DFT results

At the DFT (LDA) level, a 2D sheet of Nb3TeI7 (space group No. 156) (3 monolayers) (remark: doubtful) shows an ionization energy of 4.44 eV.
At the hybrid DFT (HSE06) level, the cubic Cs2AgFeCl6 (110) surface (thickness t = 14.3 Å) (remark: not the ground state) shows an ionization energy of 7.09 eV.
At the PBEsol+D3 level, the InAl2As3 (010) surface (space group No. 31) (thickness t = 12.4 Å) shows an ionization energy of 5.05 eV.
According to r2SCAN+D4, the Cd2ZnTe3 (100) surface (space group No. 5) (thickness t = 20.2 Å) has an ionization energy of 5.48 eV.
According to r2SCAN+rVV10+SOC, the (001) surface of PbF3 (space group Fm-3m) (4.5 Å film) has an ionization energy of 8.51 eV.
According to r2SCAN+rVV10, the Pb2O3 (001) surface (space group No. 14) (thickness t = 14.4 Å) has an ionization energy of 5.69 eV.
According to HSEsol, the Pb6Se5Te (10-10) surface (space group No. 164) (thickness t = 7.5 Å) has an ionization energy of 5.44 eV.
According to r2SCAN+D4, a 2D sheet of BiIn2SbTe6 (space group No. 6) (1L) (remark: doubtful) has an ionization energy of 5.13 eV.
According to DFT (r2SCAN), the In3Al2N4As (11-20) surface (space group No. 160) (thickness t = 7.0 Å) has an ionization energy of 5.02 eV.
At the r2SCAN+D3(BJ) level, a 2D sheet of Pt2S3Se (space group No. 12) (2 monolayers) shows an ionization energy of 5.95 eV.
At the DFT-PBEsol level, the RbSnCl3 (010) surface (space group No. 38) (thickness t = 19.0 Å) (remark: doubtful: the cells may differ in a second way, such as a distortion that only some of them made, so their differences needn't come from the stated change) shows an ionization energy of 5.08 eV.
According to HSE06+D3, a 2D sheet of Sb2SSe2 (space group No. 160) (2 monolayers) (remark: doubtful) has an ionization energy of 6.09 eV.
According to HISS+SOC, the Pb5CdS6 (10-10) surface (space group No. 164) (thickness t = 3.6 Å) has an ionization energy of 5.22 eV.
According to hybrid DFT (HSE06), Pb(Sn) in a sheet of Hf2SnSe6 (substitution level 1/4) has an ionization energy of 6.41 eV.
At the DFT (r2SCAN) level, a (001)-cut slab of Ba2CuP2O8 (thickness of about 13 Å, with substitution of the outermost O by S) shows an ionization energy of 6.68 eV.
At the DFT (LDA) level, a 2D sheet of InGa3Se3S shows an ionization energy of 6.09 eV.